When GeS₂ (germanium disulfide) in P4₂/nmc, no. 137 is calculated with rev-vdW-DF2, the relative energy vs. the I4̄2d polymorph is 23.38 meV/atom.